Computed values

With r2SCAN meta-GGA, we obtain for orthorhombic ScZrGa3 (Cmcm, no. 63) a shortest Ga–Ga bond length of 2.43 angstrom, a shortest Zr–Ga bond length of 2.85 angstrom and a shortest Sc–Ga bond length of 2.94 angstrom.

Calculations on orthorhombic Na2MgSe2 (Ibam, no. 72) with r2SCAN+rVV10 yield a shortest Mg–Se bond length of 2.56 angstrom and a shortest Na–Se bond length of 2.86 angstrom.

Calculations on orthorhombic V3Rh2Ir3 (Immm, no. 71) with r2SCAN meta-GGA yield a shortest V–Rh bond length of 2.59 angstrom and a shortest V–Ir bond length of 2.65 angstrom.

With r2SCAN meta-GGA, we obtain for monoclinic BaScBSe4 (P21/m, no. 11) a shortest B–Se bond length of 2.04 angstrom, a shortest Sc–Se bond length of 2.65 angstrom and a shortest Ba–Se bond length of 3.14 angstrom.